Simulation summary

At the DFT-PBEsol level, ordered W<sub>0.5</sub>Mo<sub>0.5</sub> in Cmmm, No. 65 (biaxially strained by +2% in the (100) plane) shows a longest W bond length in the first coordination shell of 2.750 Å and an out-of-plane strain normal to (100) of -1.298 %. According to DFT (LDA), SnZrSr<sub>2</sub>O<sub>6</sub> in P4mm, No. 99 has a calculated E<sub>g</sub>^dir of 2.775 eV.